Formula  Symmetry  System  Method  Remark  Result
PtSn₄  Ccce, orthorhombic  -3% [001] uniaxial strain  DFT (PBE)  -  mean density of states in a window of roughly ±0.2 eV centred on E_F 0.368 states/eV per atom
hexagonal FeSe  P63/mmc  -  DFT (PBE)  -  mean density of states in a window of roughly ±0.2 eV centred on E_F 1.096 states/eV per atom; spin polarisation in the vicinity of the Fermi level -42.29 %; Voigt–Reuss–Hill shear modulus 36.44 GPa; polycrystalline Young's modulus (Hill) 94.67 GPa; elastic modulus C11 126.8 GPa; elastic modulus C12 58.65 GPa
rock-salt zirconium mononitride  -  -  DFT (PBE)  -  mean density of states in a window of roughly ±0.2 eV centred on E_F 0.340 states/eV per atom; mean Fermi velocity ⟨v_F⟩ 10.06 10⁵ m/s
MoSiC2  P-4m2  -  DFT-LDA  -  mean density of states in a window of roughly ±0.2 eV centred on E_F 0.665 states/eV per atom; mean Fermi velocity ⟨v_F⟩ 3.959 10⁵ m/s; Voigt–Reuss–Hill shear modulus 62.52 GPa; polycrystalline Young's modulus (Hill) 171.5 GPa; elastic modulus C11 340.6 GPa; elastic modulus C12 117.4 GPa
B2 YZn  Pm-3m  -  WC  -  mean density of states in a window of roughly ±0.2 eV centred on E_F 1.162 states/eV per atom; mean Fermi velocity ⟨v_F⟩ 2.858 10⁵ m/s
HfSiTe  -  sheet, +2% biaxial strain in its plane  optB88-vdW  doubtful  mean density of states in a window of roughly ±0.2 eV centred on E_F 0.285 states/eV per atom; strain energy per atom 10.49 meV/atom
MgW  Cmmm, orthorhombic  under biaxial strain of +1.5% in the (001) plane, other dimensions fixed  DFT (PBE)  -  mean density of states in a window of roughly ±0.2 eV centred on E_F 0.559 states/eV per atom; mean Fermi velocity ⟨v_F⟩ 4.964 10⁵ m/s; strain energy per atom 9.443 meV/atom; mean biaxial stress (tension positive) 5.655 GPa
NbMo₄  Fmmm, orthorhombic  -  LAK  -  mean density of states in a window of roughly ±0.2 eV centred on E_F 0.484 states/eV per atom